Calculated properties

formula; space group; case; method; result
Tl3Cl2I; P-6m2; (11-20) surface, 9.2 Å film; PBEsol; ionization energy 5.36 eV
niobium metal; -; Mn at a substitutional site, 3.12% Mn substitution; LDA; density of states within about 0.4 eV of the Fermi level 1.212 states/eV per atom
Ti3Ta3Ru4Cu2 (10-10); P-3m1; 7.6-Å-thick slab; PBE; "mean distance to the nearest neighbour 2.557 Å; distance between the film's outermost nuclei 6.181 Å; shortest distance between two atoms 2.503 Å"
RhCo; Pmmn; (100) surface, 7.8 Å film; LDA; "mean distance to the nearest neighbour 2.422 Å; distance between the film's outermost nuclei 6.404 Å; shortest distance between two atoms 2.365 Å"